crystal & symmetry & case & functional & result \\
\hline
MgCdSSe & R3m & +1.5% uniaxial strain along [0001] & DFT (r2SCAN) & elastic strain energy 1.240 meV/atom; axial stress under uniaxial loading (tensile positive) 1.039 GPa \\
Ti$_{2}$Ta$_{5}$ & I4/mmm & -1.2% biaxial strain in the (100) plane & PET-OMAD-S (machine-learned potential) & elastic strain energy 1.689 meV/atom; average in-plane stress (tensile positive) -1.390 GPa \\